Calculated properties

[TASK] a Si vacancy near the interface of SiO2 on Si(110), 2.9 Å into the Si from interface 1, at a site bonded to 4 Si (remark: one site in one model; the same calculation in HSE06 missed its lab check): transition level above valence band of Si (0/-1) = 0.54 eV